First-principles data

We ran PBEsol on Mg7ZnSi4 (space group #215) and found that its K0 is 58 GPa.
When NbCu2Ag (space group #123) is calculated with PET-OMAD-S (machine-learned potential), the K0 is 140 GPa.
We ran SevenNet-0 (machine-learned potential) on Li2NbSbO6 (space group #148) and found that its K0 is 128 GPa.
When HfRh2Pt (space group #123) is calculated with HSE06, the K0 is 250 GPa.
We ran PBEsol on Be2CdHgS4 (space group #82) and found that its K0 is 77 GPa.
We ran PET-OMat-S (machine-learned potential) on Ti2MnFeRu4 (space group #139) and found that its K0 is 204 GPa.
We ran PBEsol on ZrTaRu2 (space group Fm-3m) and found that its K0 is 235 GPa.
We ran SevenNet-l3i5 (machine-learned potential) on CuAlSnS4 (space group I-4) and found that its K0 is 39 GPa.
We ran PBEsol on Sr2LuBiO6 (space group #12) and found that its K0 is 131 GPa.
When MgThBr6 (space group #12) is calculated with rVV10, the K0 is 21 GPa.
We ran PBEsol on Ir4Sn7Pb (space group #215) and found that its K0 is 122 GPa.
When SnHf2SiO8 (space group #71) is calculated with PET-OMAD-S (machine-learned potential), the K0 is 218 GPa.
When Pb4CdHgS4Se2 (space group #1) is calculated with PET-OMat-S (machine-learned potential), the K0 is 22 GPa.
We ran MACE-MPA-0 (machine-learned potential) on InGaB3Sb5 (space group #8) and found that its K0 is 69 GPa.
We ran SevenNet-l3i5+D3(BJ) (machine-learned potential) on Rb2NaAuO (space group #123) and found that its K0 is 20 GPa.
We ran PBEsol on CdAl4P4Se (space group R3m) and found that its K0 is 79 GPa.
When In3Al2As4Sb (space group R3m) is calculated with PET-MAD-S 1.6 (machine-learned potential), the K0 is 58 GPa.
When Mg2Hg4TeSe5 (space group #8) is calculated with PBEsol, the K0 is 47 GPa.
When RbYIn2I6 (space group #146) is calculated with SevenNet-0 (machine-learned potential), the K0 is 10 GPa.
When K3NaH2O2Cl2 (space group #6) is calculated with MACE-MPA-0 (machine-learned potential), the K0 is 18 GPa.
We ran PET-MAD-S 1.6 (machine-learned potential) on BaW2Se6 (space group C2/m) and found that its K0 is 46 GPa.
We ran N12 on La2AsS (space group P4/mmm) and found that its K0 is 75 GPa.
We ran PET-OMAD-S (machine-learned potential) on Ir2InSn (space group #123) and found that its K0 is 188 GPa.
When Ga3AlPBiAs2 (space group #6) is calculated with GFN1-xTB (tight binding), the K0 is 52 GPa.
We ran PET-OMAD-S (machine-learned potential) on HgZn3Te3S (space group #8) and found that its K0 is 50 GPa.
When TiTa2C2 (space group #71) is calculated with HSEsol, the K0 is 249 GPa.
We ran PBEsol on Al3AsSb2 (space group #186) and found that its K0 is 58 GPa.
We ran PBEsol on Cs2AgSb (space group #63) and found that its K0 is 15 GPa.
We ran PBEsol on CaNi2P4 (space group #139) and found that its K0 is 118 GPa.
We ran PET-MAD-S 1.6 (machine-learned potential) on Cu2Al2Se3Te (space group #5) and found that its K0 is 62 GPa.
We ran SevenNet-0 (machine-learned potential) on Y3RuNi2 (space group #123) and found that its K0 is 100 GPa.
When ZrTiVSi6 (space group Cm) is calculated with PBEsol, the K0 is 150 GPa.